First-principles data

crystal  symmetry  system  theory  shortest Rh–As bond length, q = +2 [angstrom]  distance of the Rh atom from the lattice site, charge +2 [angstrom]  shortest Rh–As bond length, q = +1 [angstrom]  distance of the Rh atom from the lattice site, charge +1 [angstrom]  shortest Rh–As bond length, q = -2 [angstrom]  distance of the Rh atom from the lattice site, charge -2 [angstrom]
CuAu-ordered GaAlAs$_{2}$  P$\bar{4}$m2, #115  Rh dopant on a Ga site, chemically ordered alloy  r2SCAN  2.38  0.07  2.40  0.04  2.42  0.08